Crystal & Symmetry & System & Theory & ΔE vs. the undeformed cell [meV per atom] & Average in-plane stress (tensile positive) [GPa] \\
\hline
rock-salt InN & Fm-3m & -2.4% biaxial strain in the (001) plane, other dimensions held & SevenNet-l3i5 (machine-learned potential) & 18.56 & -10.22 \\
Ge$_{6}$SSe$_{3}$Te$_{2}$ & No. 156 & +2% biaxial strain in the (0001) plane & r²SCAN & 5.537 & 1.812 \\